DFT results

| Compound | Symmetry | Functional | Pressure coefficient of the band gap dE_g/dP [meV/GPa] | Calculated volumetric deformation potential of the energy gap [eV] | Calculated hydrostatic deformation potential of the lowest direct gap (dE/d ln V) [eV] | Bulk modulus of elasticity [GPa] |
|---|---|---|---|---|---|---|
| BiSrO₃ | R3̄, No. 148 | DFT (r2SCAN) | 10.3 | -1.15 | -2.13 | 111 |